Calculated properties

| Formula | System | Theory | Remark | ε(+1/0) − E_VBM at ΔV/V = -1.5% (hydrostatic) [eV] | ε(+1/0) − E_VBM for the lowest-energy orientation under [100] uniaxial stress at -1% strain [eV] | ε(+1/0) − E_VBM for the lowest-energy orientation under [100] uniaxial stress at +1% strain [eV] |
|---|---|---|---|---|---|---|
| low quartz (silicon(IV) oxide) | boron–potassium defect pair (B_Si–K_i), in its lowest form at each charge | hybrid DFT (HSE06) | the supercell may bias an open shell's anisotropy; depends on the cell's size; not checked against measurements | 1.437 | 1.479 | 1.494 |